DFT results

When an interstitial H atom near the interface of In0.5Ga0.5P strained in-plane to GaAs(001) (GaAs side of interface 1 at 7.1 Å, 1 As + 1 Ga bonded (q = +1) and 1 Ga bonded (q = -1)) is calculated with TASK (remark: one site in one model; shallow levels aren't counted), the stable charge with the Fermi level at the VBM of GaAs is 1 e and the stable charge with the Fermi level at the CBM of GaAs is -1 e. We ran HSE06 hybrid DFT on Ga_As near the pseudomorphic Al0.25Ga0.75As/GaAs(001) heterointerface (0.9 Å inside the GaAs layer from interface no. 1, 4-fold Ga coordination) (remark: one site in one model; shallow levels aren't counted) and found that its stable charge with the Fermi level at the VBM of GaAs is 1 e and its stable charge with the Fermi level at the CBM of GaAs is -2 e. When a regular As-As bond with added NH near the interface of Al2O3 on As-terminated GaAs(001) (1.0 Å into the GaAs from interface 1, the upper As-terminated (001) face of GaAs against Al2O3) is calculated with TASK (remark: one site in one model; shallow levels aren't counted; a lower structure may be missing; the passivant doesn't stay bonded at the defect; includes a wider rearrangement of the stack), the stable charge with the Fermi level at the VBM of GaAs is -1 e and the stable charge with the Fermi level at the CBM of GaAs is -2 e.